Calculated properties

Formula & Case & Functional & Remark & P–V pair migration energy along [-101] (Rh sites) [eV] & P–V pair migration energy along [1-21] (Rh sites) [eV] & Barrier to phosphorus migration by an interstitial or interstitialcy mechanism along [-101] [eV] & Barrier to phosphorus migration by an interstitial or interstitialcy mechanism along [1-21] [eV] \\
\hline
P diffusion along the coherent interface of Rh(111) with Ru(0001) & CSL-type match of 1:1 surface cells, in-plane rotation 0°, Ru strain -0.6% and -0.6% & PBEsol & the same calculation in r2SCAN missed its lab check; an idealized interface & 0.66 & 0.66 & 2.07 & 2.07 \\